DFT results

compound & space group & functional & result \\
\hline
Y2FeNiAl4 & Amm2 & r²SCAN & Al 3p orbital occupancy per atom 2.3; DOS-weighted average of E − E$_{F}$ over occupied Al 3p states -2.74 eV \\
triclinic C$_{28}$H$_{26}$N$_{4}$O$_{6}$ & No. 2 & r²SCAN+rVV10 & N 2p orbital occupancy per atom 3.7; VBM-referenced center of mass of the occupied N 2p partial DOS -6.94 eV \\
MoO(SO4) & P-1 & r²SCAN+U & Mo 4d orbital occupancy per atom 3.8; VBM-referenced center of mass of the occupied Mo 4d partial DOS -4.01 eV; S 3p orbital occupancy per atom 1.2; VBM-referenced center of mass of the occupied S 3p partial DOS -8.45 eV; O 2p orbital occupancy per atom 4.8; VBM-referenced center of mass of the occupied O 2p partial DOS -4.83 eV \\
monoclinic Tl$_{3}$BiTe & No. 11 & r²SCAN+rVV10 & Tl 6s orbital occupancy per atom 1.7; DOS-weighted average of E − E$_{F}$ over occupied Tl 6s states -5.93 eV; Tl 6p orbital occupancy per atom 1.3; Bi 6s orbital occupancy per atom 1.8; DOS-weighted average of E − E$_{F}$ over occupied Bi 6s states -11.05 eV; Bi 6p orbital occupancy per atom 3.1 \\
tetragonal Ni$_{8}$Bi$_{8}$SI & No. 75 & r²SCAN & Ni 3d orbital occupancy per atom 8.9; DOS-weighted average of E − E$_{F}$ over occupied Ni 3d states -1.97 eV; Bi 6s orbital occupancy per atom 1.9; DOS-weighted average of E − E$_{F}$ over occupied Bi 6s states -11.01 eV; Bi 6p orbital occupancy per atom 3.1; S 3p orbital occupancy per atom 4.5 \\
orthorhombic SrLaAgSe$_{3}$ & No. 62 & r²SCAN+rVV10 & Ag 4d orbital occupancy per atom 9.8; VBM-referenced center of mass of the occupied Ag 4d partial DOS -3.83 eV; La 5d orbital occupancy per atom 1.9; La 4f orbital occupancy per atom 0.2; VBM-referenced center of mass of the occupied La 4f partial DOS -1.33 eV; Se 4p orbital occupancy per atom 4.9 \\
OsAsTe & P21/c & r²SCAN & Te 5s orbital occupancy per atom 1.8; VBM-referenced center of mass of the occupied Te 5s partial DOS -11.75 eV; Te 5p orbital occupancy per atom 4.0; VBM-referenced center of mass of the occupied Te 5p partial DOS -3.66 eV \\
rhombohedral La$_{2}$FeAlO$_{6}$ & No. 148 & r²SCAN+U & Al 3p orbital occupancy per atom 0.6; VBM-referenced center of mass of the occupied Al 3p partial DOS -3.94 eV; O 2p orbital occupancy per atom 5.0; VBM-referenced center of mass of the occupied O 2p partial DOS -2.37 eV \\
tetragonal Mg$_{5}$Pd$_{2}$ZnIn$_{2}$ & No. 127 & r²SCAN & Pd 4d orbital occupancy per atom 9.6; DOS-weighted average of E − E$_{F}$ over occupied Pd 4d states -3.59 eV; Zn 3d orbital occupancy per atom 10; DOS-weighted average of E − E$_{F}$ over occupied Zn 3d states -7.54 eV; In 5s orbital occupancy per atom 1.5; DOS-weighted average of E − E$_{F}$ over occupied In 5s states -5.66 eV \\
Bi2GeO5 & Cmc21 & r²SCAN & Ge 4p orbital occupancy per atom 1.0; VBM-referenced center of mass of the occupied Ge 4p partial DOS -4.46 eV; O 2p orbital occupancy per atom 5.0; VBM-referenced center of mass of the occupied O 2p partial DOS -2.56 eV \\
ScCrO4 & C2221 & r²SCAN+U & Sc 3d orbital occupancy per atom 1.1; VBM-referenced center of mass of the occupied Sc 3d partial DOS -4.70 eV; Cr 3d orbital occupancy per atom 3.9; VBM-referenced center of mass of the occupied Cr 3d partial DOS -5.03 eV; O 2p orbital occupancy per atom 4.8; VBM-referenced center of mass of the occupied O 2p partial DOS -4.18 eV \\
tetragonal Ti$_{2}$VO$_{6}$ & No. 136 & r²SCAN+U & Ti 3d orbital occupancy per atom 1.8; VBM-referenced center of mass of the occupied Ti 3d partial DOS -4.27 eV; V 3d orbital occupancy per atom 2.9; VBM-referenced center of mass of the occupied V 3d partial DOS -3.31 eV; O 2p orbital occupancy per atom 4.9; VBM-referenced center of mass of the occupied O 2p partial DOS -3.46 eV \\